crystal, space group, case, theory, remark, "mean in-plane stress, positive in tension [GPa]"
3R-cuprous aluminate, -, "+1% biaxial strain in (0001), no Poisson relaxation", PBEsol, doubtful, 3.892
zinc-blende ZnSe, F-43m, "+2.4% biaxial strain in the (001) plane, other dimensions held", PBE, doubtful, 2.709